First-principles data

Formula & Symmetry & System & Functional & Remark & Result \\
\hline
Mg$_{4}$Co & C2/c & Fe on the Co site, 1 in 6 & DFT (LDA) & - & average DOS within approximately ±0.4 eV of the Fermi level 0.630 states/eV per atom; spin polarisation near the Fermi level -33.13 %; net spin magnetic moment per cell 5.872 μ_B; max. atomic spin moment m$_{s}$ 1.931 μ_B \\
D019 WCo3 & P63/mmc & Mg substituting for Co, 1 in 18 & DFT-PBEsol & - & average DOS within approximately ±0.4 eV of the Fermi level 0.829 states/eV per atom; spin polarisation near the Fermi level -2.25 %; net spin magnetic moment per cell 1.975 μ_B; max. atomic spin moment m$_{s}$ 0.293 μ_B \\
MgScNiCu & F$\bar{4}$3m & - & r2SCAN+rVV10 & - & average DOS within approximately ±0.4 eV of the Fermi level 0.622 states/eV per atom \\
Ge5Si4C & Imm2 & - & HSE03 & - & average DOS within approximately ±0.4 eV of the Fermi level 0.033 states/eV per atom \\
Sr$_{2}$RuAlO$_{6}$ & Fm$\bar{3}$m & La on the Sr site, 1 in 8 & DFT-PBEsol & not the ground state; doubtful: the moment doesn't fit the electron count, so bands are partly filled on this k-mesh & average DOS within approximately ±0.4 eV of the Fermi level 0.288 states/eV per atom; spin polarisation near the Fermi level -13.58 %; net spin magnetic moment per cell 10.49 μ_B; max. atomic spin moment m$_{s}$ 1.637 μ_B \\
CoGa$_{2}$ & Fddd & Fe on the Co site, 1 in 12 & DFT-PBEsol & - & average DOS within approximately ±0.4 eV of the Fermi level 0.648 states/eV per atom; spin polarisation near the Fermi level -7.89 %; net spin magnetic moment per cell 2.64 μ_B; max. atomic spin moment m$_{s}$ 1.677 μ_B \\
TiCr6P4 & P-6m2 & As substituting for P (6-fold site), 12.5% As & DFT-r2SCAN & - & average DOS within approximately ±0.4 eV of the Fermi level 0.902 states/eV per atom \\
Y$_{4}$Rh$_{3}$Bi$_{8}$ & P$\bar{4}$m2 & neutral antisite Rh on the Bi sublattice (site 3 of 4), 30-atom cell & DFT-HSE06 & - & average DOS within approximately ±0.4 eV of the Fermi level 0.570 states/eV per atom \\
MoW$_{2}$O$_{8}$ & Amm2 & - & r2SCAN+D3(BJ) & - & average DOS within approximately ±0.4 eV of the Fermi level 0.275 states/eV per atom \\
Ba2Ag4Sn3Bi & P-4m2 & In substituting for Sn (4-fold site), 1 in 12 & r2SCAN+SOC & - & average DOS within approximately ±0.4 eV of the Fermi level 0.437 states/eV per atom \\
Hf$_{2}$ZrC$_{2}$N & P3m1 & B on the C site (next to 6 Hf), 25% B & SCAN & - & average DOS within approximately ±0.4 eV of the Fermi level 0.220 states/eV per atom \\
Mg$_{8}$Ga & I4/mmm & - & HSE12 & - & average DOS within approximately ±0.4 eV of the Fermi level 0.319 states/eV per atom \\
Ra2ScWO6 & Fm-3m & - & DFT-PBEsol & - & average DOS within approximately ±0.4 eV of the Fermi level 0.262 states/eV per atom \\
L12-ordered Au$_{3}$Cu & - & Lu on the Au site, 1 in 24 & DFT-PBEsol & - & average DOS within approximately ±0.4 eV of the Fermi level 0.320 states/eV per atom \\
YPd2Sn & P63/mmc & neutral Sn-on-Y antisite, 32-atom cell & r2SCAN+SOC & - & average DOS within approximately ±0.4 eV of the Fermi level 0.417 states/eV per atom \\
MnRh$_{2}$Ga & Fm$\bar{3}$m & Co on the Mn site, 1 in 8 & optPBE-vdW & - & average DOS within approximately ±0.4 eV of the Fermi level 0.681 states/eV per atom; spin polarisation near the Fermi level 48.04 %; net spin magnetic moment per cell 32 μ_B; max. atomic spin moment m$_{s}$ 3.468 μ_B \\